| formula | symmetry | case | functional | longest distance from Pt to its first shell of neighbours [Å] | strain normal to the (001) plane [%] |
|---|---|---|---|---|---|
| Cd1 Cu2 Pt4 Sc8 Zn1 | P2/m, no. 10 | -0.8% (001) biaxial strain | r2SCAN | 3.329 | 0.755 |